Computed values

Crystal, Space group, Theory, Formation energy [eV per atom]
Li2MnOSe, I4/mmm, r²SCAN, -1.62